TaZr4N4 (I4/m, No. 87) by vdW-DF3-opt2 -> DOS near E_F (about ±0.2 eV) 0.321 states/eV per atom